DFT results

| crystal | space group | theory | result |
|---|---|---|---|
| RbYSnCl6 | P312, #149 | r2SCAN with spin–orbit coupling | energy separation of the spin-split valence bands 15 meV; CB spin splitting 300 meV |
| CaGa2As2 | R-3m, #166 | r2SCAN with spin–orbit coupling | energy separation of the spin-split valence bands 0.00 meV; valence-band spin-splitting strength α_v 0.00 eV Å; CB spin splitting 0.00 meV; conduction-band spin-splitting constant α 0.00 eV Å |
| C5H12MgN2O9 | P-1, #2 | r2SCAN with spin–orbit coupling | energy separation of the spin-split valence bands 0.00 meV; valence-band spin-splitting strength α_v 0.00 eV Å; CB spin splitting 0.00 meV; conduction-band spin-splitting constant α 0.00 eV Å |
| Ba2Bi2O7 | Imma, #74 | r2SCAN with spin–orbit coupling | energy separation of the spin-split valence bands 0.00 meV; valence-band spin-splitting strength α_v 0.00 eV Å; CB spin splitting 0.00 meV; conduction-band spin-splitting constant α 0.00 eV Å |
| BaPtCl6 | R-3m, #166 | r2SCAN with spin–orbit coupling | energy separation of the spin-split valence bands 0.00 meV; valence-band spin-splitting strength α_v 0.00 eV Å; CB spin splitting 0.00 meV; conduction-band spin-splitting constant α 0.00 eV Å |
| Ti3GeO8 | C222, #21 | r2SCAN with spin–orbit coupling | energy separation of the spin-split valence bands 0.00 meV; CB spin splitting 0.00 meV |
| NaGaWO5 | C2/c | r2SCAN with spin–orbit coupling | energy separation of the spin-split valence bands 0.00 meV; valence-band spin-splitting strength α_v 0.00 eV Å; CB spin splitting 0.00 meV; conduction-band spin-splitting constant α 0.00 eV Å |
| C13H18N2O3Sn | P-1, #2 | r2SCAN with spin–orbit coupling | energy separation of the spin-split valence bands 0.00 meV; valence-band spin-splitting strength α_v 0.00 eV Å; CB spin splitting 0.00 meV; conduction-band spin-splitting constant α 0.00 eV Å |
| NaSn4(PO4)3 | R3c, #161 | r2SCAN with spin–orbit coupling | energy separation of the spin-split valence bands 0.00 meV; CB spin splitting 51 meV |
| C18H18N2O6 | P-1, #2 | r2SCAN with spin–orbit coupling | energy separation of the spin-split valence bands 0.00 meV; valence-band spin-splitting strength α_v 0.00 eV Å; CB spin splitting 0.00 meV; conduction-band spin-splitting constant α 0.00 eV Å |
| FrAuPo | Pmma, #51 | r2SCAN with spin–orbit coupling | energy separation of the spin-split valence bands 0.00 meV; valence-band spin-splitting strength α_v 0.00 eV Å; CB spin splitting 0.00 meV; conduction-band spin-splitting constant α 0.00 eV Å |
| MgGe(BO3)2 | R-3, #148 | r2SCAN with spin–orbit coupling | energy separation of the spin-split valence bands 0.00 meV; valence-band spin-splitting strength α_v 0.00 eV Å; CB spin splitting 0.00 meV; conduction-band spin-splitting constant α 0.00 eV Å |
| C2H2BrN3Zn | P21/c | r2SCAN with spin–orbit coupling | energy separation of the spin-split valence bands 0.00 meV; valence-band spin-splitting strength α_v 0.00 eV Å; CB spin splitting 0.00 meV; conduction-band spin-splitting constant α 0.00 eV Å |
| C16H15Cl2NO2S | P-1, #2 | r2SCAN with spin–orbit coupling | energy separation of the spin-split valence bands 0.00 meV; valence-band spin-splitting strength α_v 0.00 eV Å; CB spin splitting 0.00 meV; conduction-band spin-splitting constant α 0.00 eV Å |
| C6H6BNO4 | P21/c, #14 | r2SCAN with spin–orbit coupling | energy separation of the spin-split valence bands 0.00 meV; valence-band spin-splitting strength α_v 0.00 eV Å; CB spin splitting 0.00 meV; conduction-band spin-splitting constant α 0.00 eV Å |
| ZrSi2O6 | C2/c, #15 | r2SCAN with spin–orbit coupling | energy separation of the spin-split valence bands 0.00 meV; valence-band spin-splitting strength α_v 0.00 eV Å; CB spin splitting 0.00 meV; conduction-band spin-splitting constant α 0.00 eV Å |
| α-Y2NCl3 | - | r2SCAN with spin–orbit coupling | energy separation of the spin-split valence bands 0.00 meV; valence-band spin-splitting strength α_v 0.00 eV Å; CB spin splitting 0.00 meV; conduction-band spin-splitting constant α 0.00 eV Å |
| MgIn2O4 | P4122, #91 | r2SCAN with spin–orbit coupling | energy separation of the spin-split valence bands 0.00 meV; CB spin splitting 0.00 meV |
| C32H30N6O6V2 | P-1, #2 | r2SCAN with spin–orbit coupling | energy separation of the spin-split valence bands 0.00 meV; valence-band spin-splitting strength α_v 0.00 eV Å; CB spin splitting 0.00 meV; conduction-band spin-splitting constant α 0.00 eV Å |
| C8H6ClF3N2O4 | P-1, #2 | r2SCAN with spin–orbit coupling | energy separation of the spin-split valence bands 0.00 meV; valence-band spin-splitting strength α_v 0.00 eV Å; CB spin splitting 0.00 meV; conduction-band spin-splitting constant α 0.00 eV Å |
| C5H4N2O5Pb | P21/c, #14 | r2SCAN with spin–orbit coupling | energy separation of the spin-split valence bands 0.00 meV; valence-band spin-splitting strength α_v 0.00 eV Å; CB spin splitting 0.00 meV; conduction-band spin-splitting constant α 0.00 eV Å |
| Na4LiBr5 | C2/m, #12 | r2SCAN with spin–orbit coupling | energy separation of the spin-split valence bands 0.00 meV; valence-band spin-splitting strength α_v 0.00 eV Å; CB spin splitting 0.00 meV; conduction-band spin-splitting constant α 0.00 eV Å |
| C18H11BF2N2O2 | P21, #4 | r2SCAN with spin–orbit coupling | energy separation of the spin-split valence bands 0.00 meV; CB spin splitting 0.00 meV |
| InHfNbO6 | P-31c, #163 | r2SCAN with spin–orbit coupling | energy separation of the spin-split valence bands 0.00 meV; valence-band spin-splitting strength α_v 0.00 eV Å; CB spin splitting 0.00 meV; conduction-band spin-splitting constant α 0.00 eV Å |